Simulation summary

HSE06 predicts that Ga4BPAs4 (Imm2) (+2% biaxial strain in the (100) plane) has a theoretical band gap of 1.01 eV.
PBEsol predicts that intermetallic Y3Rh2CuIn3 (P-62m) has a theoretical band gap of 0.00 eV.
TASK predicts that Mo3Se2S2Te2 (Cm) has a theoretical band gap of 0.98 eV.
HSE06 predicts that Pb2HfZrO6 (lead hafnium zirconium oxide) (Fm-3m) (on the lattice of Pb2HfTiO6) has a theoretical band gap of 3.48 eV.
HSE06 gives Mg4IrPtAl2 (P-6m2) (-1% biaxial strain in the (0001) plane) a theoretical band gap of 0.00 eV.
r²SCAN gives Hf4TaC5 (hafnium tantalum carbide) (I4/m) a theoretical band gap of 0.00 eV.
HSE06 gives intermetallic Zr3Rh2Pt (P4/mmm) a theoretical band gap of 0.00 eV.
r²SCAN gives In3B2Sb5 (I-4m2) a theoretical band gap of 0.00 eV.
HSE06+D3 gives C20H17ClN2O4 (P1) (at 4 GPa) a theoretical band gap of 4.05 eV.
HSE06 gives intermetallic Ni2Ru3 (Immm) a theoretical band gap of 0.00 eV.
vdW-DF2 predicts that CSe2 (P6_3/mmc) has a theoretical band gap of 0.00 eV.
r²SCAN gives intermetallic Rh2Pt3 (R-3m) a theoretical band gap of 0.00 eV.
MS-B86bl gives Cr4CP3 (C2) a theoretical band gap of 0.00 eV.
HSE06 gives intermetallic CrCoPt2 (P4/mmm) (+4.5% biaxial strain in the (001) plane) a theoretical band gap of 0.00 eV.
HSE12s gives PbGe4O9 (C2) a theoretical band gap of 5.42 eV.
HSE06 gives intermetallic RuIrNi3Al5 (P1) a theoretical band gap of 0.00 eV.